Simulation summary

LuO6PSr2 (Fm-3m, #225) by r²SCAN → static relative permittivity 19.0
ordered CaBr3.5Cl0.5 (P1, #1) by r²SCAN → static relative permittivity 13.3